First-principles data

Q: What does PBE+D3(BJ) give for monoclinic Ga₆SSe₅ in Cm?
A: The theoretical band gap is 0.89 eV.

Task: estimate the HSE06 result for tetragonal K₂OsMoO₆ (potassium osmium molybdenum oxide) in P4/mmm.
Answer: theoretical band gap 0.00 eV

Q: What does PBEsol give for rhombohedral ordered Hg₀.₅Mg₀.₅Se₀.₅Te₀.₅ in R3m (under +6.75% shear between [11-20] and [0001])?
A: The theoretical band gap is 0.21 eV.

Task: estimate the RPBE+D3 result for α-Al2S3 in P61 (+1% biaxial strain in the (0001) plane).
Answer: theoretical band gap 3.22 eV
As measured, unstrained Al2S3 (α, P61) has a band gap of 4.1 eV (300 K).